Computed values

According to rSCAN, Al4AsPSb2 in Pm, No. 6 (remark: doubtful: it includes the strain energy of another functional's geometry) has a ΔH_mix relative to Al2AsSb (Pmn21) and Al2PSb (Pmn21) of 1.544 meV/atom.